{"formula": "hydroxylated α-cristobalite SiO2(101) (single silanols, 4.9 OH/nm²)", "case": "band of the bend of CH bonded to two C and Hf (the 4th highest in wavenumber of 5 such; 2 modes per cell) at the reacting site after the step O-Hf(C5H5)(NMe2)(OH)* + H2O → O-Hf(C5H5)(OH)2* + HNMe2 (earlier: HfCp(NMe2)3 binds at O-H and loses NMe2 as HNMe2, then H2O replaces the grafted group's NMe2 with OH, releasing HNMe2), 1.6 nm² surface cell", "xc": "r2SCAN+rVV10", "remark": "not checked against measurements; the product may have lower forms", "IIR per cell (E ⊥ surface) [km/mol]": 0.3}
{"formula": "2×1 Si(001) surface (clean except at the reaction site)", "case": "band of the bend of GeH bonded to Ge and two Si (4 modes per cell) at the reacting site before the step H* + H* → H2(g) (at the two atoms of one dimer (Ge-H and Ge-H)), 2.4 nm² surface cell", "xc": "r2SCAN+rVV10", "remark": "not checked against measurements", "IIR per cell (E ⊥ surface) [km/mol]": 0.1}
{"formula": "β-Si3N4(0001) with 6.0 OH/nm² and 6.0 NH/nm²", "case": "band of the N-H stretch of hydrogen-bonded NH bonded to two Si (one mode per cell) at the reacting site before the step O-H* + Hf(NMe2)4 → O-Hf(NMe2)3* + HNMe2, 1.5 nm² surface cell", "xc": "r2SCAN+rVV10", "remark": "not checked against measurements", "IIR per cell (E ⊥ surface) [km/mol]": 9.9}